Simulation summary

compound; space group; system; functional; remark; surface energy [J/m²]
AgAl3; No. 12; (001) facet, 4.8 Å thick film; PBEsol; -; 0.9
wurtzite MgTe; -; (11-20) facet, 11.5 Å thick film; r2SCAN+D4; doubtful: it includes the strain energy of another functional's geometry; 0.4